DFT results

Calculations on W2Cu3Pt9Ni2 (Fmm2) with r2SCAN (remark: doubtful: it includes the strain energy of another functional's geometry) yield an energy of mixing ΔE_mix (reference states: WPt6Ni and WCu6Ni, both in space group P4/mmm) of -55.19 meV atom⁻¹.